Q: What does DFT-PBEsol give for the (010) face of MnWSi₂ in #38 (9.0 Å film) (remark: doubtful)?
A: The density of states within about 0.2 eV of the Fermi energy is 1.030 states/eV per atom.